Computed values

## Si(100)-2×1 saturated with one NH2 and one H per dimer (NH2 groups aligned on one side of the row), band of the wag of NH2 bonded to Si (mixed with the Si-N stretch of NH2 bonded to Si; 3 modes per cell) at the reacting site before the step N-H* + SiMe3(NMe2) → N-SiMe3* + HNMe2, 1.2 nm² cell
DFT (PBEsol) results
remark: not checked against measurements; less sure, as it couples to atoms that were held; rough, from few k-points
infrared intensity (per cell, summed over both in-plane directions): 600 km/mol

## alpha-cristobalite SiO2 (101) surface carrying 4.9 × 10¹⁴ single silanols/cm², band of the Si-O stretch of O bonded to Hf and Si (mixed with the Hf-O stretch of O bonded to Hf and Si; one mode per cell) at the reacting site after the step O-H* + HfBr4 → O-HfBr3* + HBr, 1.6 nm² cell
DFT (PBEsol) results
remark: not checked against measurements; the product may have lower forms; rough, from few k-points
infrared intensity (per cell, summed over both in-plane directions): 280 km/mol